We ran PET-OMAD-S (machine-learned potential) on orthorhombic TaNbW2Si8 in Cmmm (Cmmm-ordered, unlike-pair fraction 100%) and found that its E_rel (reference: Cmm2 ordering, 50% unlike pairs) is 2.909 meV per atom.